When Zn2Fe(PO4)2 [P-1] is calculated with r²SCAN+U, the C45 is -2.5 GPa, the C46 is -10.1 GPa and the C56 is -3.6 GPa.